We ran optB88-vdW//rev-vdW-DF2 on AlH3(N(CH3)3) surface species on Al/Ni-terminated NiAl(110) (remark: the same calculation in rev-vdW-DF2 missed its lab check) and found that its adsorption energy (negative if bound) is -1.83 eV and its formation energy (against Al(s), CH4(g), NH3(g) and H2(g)) is 0.56 eV.

We ran PBEsol + Kubo-Greenwood on randomly placed Pt vacancies in Pt2Si (I4/mmm) (6.1 per 100 lattice sites, or 9% of the Pt sites, atoms at rest, averaged over directions) (remark: not checked against measurements; spin-orbit coupling, which is left out, would probably raise it; even the perfect host changes shape in PBEsol, so it may not keep this structure) and found that its residual resistivity is 47.7 μΩ cm and its residual resistivity per defect concentration is 7.9 μΩ cm per % of sites.